When SrMgCu4 (331) in F-43m is calculated with r2SCAN meta-GGA, the surface energy per unit area is 0.90 J/m^2.

We ran r²SCAN+rVV10 on Y2Se (011) in Cmcm and found that its surface energy per unit area is 1.14 J/m^2.

When Ag2InGaTe4 (211) in I-4 is calculated with r2SCAN meta-GGA, the surface energy per unit area is 0.38 J/m^2.

When the (010) surface of SrPt4As6 in C2/c is calculated with r2SCAN meta-GGA, the surface energy per unit area is 1.22 J/m^2.

We ran r2SCAN meta-GGA on AgAu8 (110) in I4/mmm and found that its surface energy per unit area is 1.02 J/m^2.

When the (102) surface of Ga6Se7 in P21/m is calculated with r²SCAN+rVV10, the surface energy per unit area is 0.32 J/m^2.

We ran r2SCAN meta-GGA on Zr4AlC2 (130) in Cmcm and found that its surface energy per unit area is 1.78 J/m^2.

When FeCo3Ge (151) in Cmcm is calculated with r2SCAN meta-GGA, the surface energy per unit area is 2.00 J/m^2.

We ran r²SCAN+U on Ni2FeSbO6 (10-14) in R3 (remark: may be polar) and found that its surface energy per unit area is 1.56 J/m^2.

We ran r²SCAN+D4 on BiSbS3 (100) in Pnma and found that its surface energy per unit area is 0.22 J/m^2.

When the (12-32) surface of La3YO6 in R-3 is calculated with r2SCAN meta-GGA, the surface energy per unit area is 1.08 J/m^2.

When MnV2O4 (111) in Fd-3m is calculated with r2SCAN meta-GGA, the surface energy per unit area is 1.53 J/m^2.

We ran r²SCAN+rVV10 on ErAgSn2 (211) in P4/mmm and found that its surface energy per unit area is 0.99 J/m^2.

When A15 Ti3Pd (111) is calculated with r2SCAN meta-GGA, the surface energy per unit area is 2.07 J/m^2.

When Ti3InO (131) in Cmcm is calculated with r2SCAN meta-GGA, the surface energy per unit area is 1.73 J/m^2.

We ran r2SCAN meta-GGA on the (1-12) surface of Hf3ZrO8 in P-1 and found that its surface energy per unit area is 1.44 J/m^2.

When the (10-10) surface of 9R-BaRuO3 in R-3m is calculated with r2SCAN meta-GGA, the surface energy per unit area is 0.98 J/m^2.

When LaZrPt (102) in Pnma is calculated with r2SCAN meta-GGA, the surface energy per unit area is 1.24 J/m^2.

When Ti4MoIr3 (100) in I4/mmm is calculated with r2SCAN meta-GGA, the surface energy per unit area is 2.38 J/m^2.

We ran r2SCAN meta-GGA on TiIrZn (10-11) in P6_3/mmc and found that its surface energy per unit area is 1.75 J/m^2.

We ran r2SCAN meta-GGA on LaPd5 (10-10) in P6/mmm and found that its surface energy per unit area is 1.46 J/m^2.

When the (100) surface of MgZnS2 in P-4m2 is calculated with r²SCAN+rVV10, the surface energy per unit area is 0.72 J/m^2.

When the (11-22) surface of AlB2-type LuB2 in P6/mmm is calculated with r2SCAN meta-GGA, the surface energy per unit area is 2.45 J/m^2.

When Mg3Rh4As (110) in Im-3m is calculated with r2SCAN meta-GGA, the surface energy per unit area is 1.54 J/m^2.

When Sc6Te2Se (100) in Pnma is calculated with r²SCAN+rVV10, the surface energy per unit area is 1.01 J/m^2.

When Ti3WMo2B4 (011) in Amm2 is calculated with r2SCAN meta-GGA, the surface energy per unit area is 3.28 J/m^2.

We ran r2SCAN meta-GGA on the (112) surface of MgPd2Au in I4/mmm and found that its surface energy per unit area is 1.43 J/m^2.

We ran r2SCAN meta-GGA on Ti6Ga2C (02-21) in P-3m1 and found that its surface energy per unit area is 1.87 J/m^2.

When Pd6InBi (111) in P4/mmm is calculated with r2SCAN meta-GGA, the surface energy per unit area is 1.29 J/m^2.

When LN-type zinc metastannate (11-23) is calculated with r²SCAN+rVV10 (remark: may be polar), the surface energy per unit area is 1.96 J/m^2.

When SrAg2In2 (113) in Pnma is calculated with r2SCAN meta-GGA, the surface energy per unit area is 0.72 J/m^2.

We ran r2SCAN meta-GGA on the (100) surface of AgCdGaSe3 in Cm (remark: may be polar) and found that its surface energy per unit area is 0.42 J/m^2.